CrIr<sub>6</sub>Pd (P4/mmm) / PBEsol+DMFT / largest persistent d-electron local moment in the paramagnet 0.556 Bohr magnetons / max. instantaneous d moment 2.115 Bohr magnetons / quasi-particle mass in units of the bare band mass 1.143
ScCoPtGa (F-43m) / PBEsol+DMFT / largest persistent d-electron local moment in the paramagnet 0.835 Bohr magnetons / max. instantaneous d moment 1.546 Bohr magnetons / quasi-particle mass in units of the bare band mass 2.672
paramelaconite (Cu<sub>4</sub>O<sub>3</sub>), Cd atom occupying a Cu lattice site (4-fold site), on 1 of 16 sublattice sites / PBEsol+DMFT / largest persistent d-electron local moment in the paramagnet 0.847 Bohr magnetons / max. instantaneous d moment 0.948 Bohr magnetons
Ta<sub>3</sub>MoC<sub>2</sub> (P3m1) / PBEsol+DMFT / largest persistent d-electron local moment in the paramagnet 0.017 Bohr magnetons / max. instantaneous d moment 1.745 Bohr magnetons
LaTiPO (P4/nmm) / PBEsol+DMFT / largest persistent d-electron local moment in the paramagnet 0.219 Bohr magnetons / max. instantaneous d moment 1.617 Bohr magnetons
CoC<sub>14</sub>N<sub>2</sub>H<sub>18</sub>O<sub>5</sub> (Pm), P atom occupying an O lattice site (site 1 of 5), on 1 of 5 sublattice sites / PBEsol+DMFT / largest persistent d-electron local moment in the paramagnet 2.222 Bohr magnetons / max. instantaneous d moment 2.395 Bohr magnetons
Mo<sub>6</sub>CoIr (Pm-3) / PBEsol+DMFT / largest persistent d-electron local moment in the paramagnet 0.615 Bohr magnetons / max. instantaneous d moment 1.771 Bohr magnetons / quasi-particle mass in units of the bare band mass 1.317
Y<sub>5</sub>NiSe<sub>4</sub> (I4/m), (001)-oriented surface, 11.4 Å thick / PBEsol+DMFT / largest persistent d-electron local moment in the paramagnet 0.041 Bohr magnetons / max. instantaneous d moment 1.043 Bohr magnetons / quasi-particle mass in units of the bare band mass 1.015
LiAg3Ru2O6 (C2/m) / PBEsol+DMFT / largest persistent d-electron local moment in the paramagnet 1.591 Bohr magnetons / max. instantaneous d moment 2.012 Bohr magnetons
TiPdPb (F-43m), neutral Ti on the Pd site, calculated in a cell of 24 atoms / PBEsol+DMFT / largest persistent d-electron local moment in the paramagnet 0.557 Bohr magnetons / max. instantaneous d moment 1.692 Bohr magnetons
O6RuScSr2 (C2/m, No. 12), neutral vacancy on the Sr sublattice (V_Sr), 30-atom cell / PBEsol+DMFT (remark: not the ground state) / largest persistent d-electron local moment in the paramagnet 2.017 Bohr magnetons / max. instantaneous d moment 2.439 Bohr magnetons
CoCu (P3m1) / PBEsol+DMFT / largest persistent d-electron local moment in the paramagnet 0.739 Bohr magnetons / max. instantaneous d moment 1.593 Bohr magnetons
Ca2Co4Ge3P (P4mm), Ni substituting for Co (next to 2 Ge and 2 P), 25% Ni / PBEsol+DMFT / largest persistent d-electron local moment in the paramagnet 0.375 Bohr magnetons / max. instantaneous d moment 1.401 Bohr magnetons
Fe<sub>5</sub>GaAl<sub>4</sub> (P4/mmm), (101)-oriented surface, 8.4 Å thick / PBEsol+DMFT / largest persistent d-electron local moment in the paramagnet 2.450 Bohr magnetons / max. instantaneous d moment 2.665 Bohr magnetons
Co2Pt (C2/m) / PBEsol+DMFT / largest persistent d-electron local moment in the paramagnet 1.015 Bohr magnetons / max. instantaneous d moment 1.709 Bohr magnetons / quasi-particle mass in units of the bare band mass 2.445
Hf<sub>2</sub>Ni<sub>12</sub>P<sub>7</sub> (P-6), W atom occupying a Hf lattice site (18-fold site), on 1 of 4 sublattice sites / PBEsol+DMFT / largest persistent d-electron local moment in the paramagnet 0.038 Bohr magnetons / max. instantaneous d moment 0.998 Bohr magnetons